DFT results

compound	space group	functional	lattice constant a [Å]	lattice constant c [Å]	density [g/cm³]	mean distance to the nearest neighbour [Å]	shortest distance between two atoms [Å]
tetragonal CrMoV2	P4/mmm, #123	r2SCAN	2.979	5.967	7.835	2.563	2.543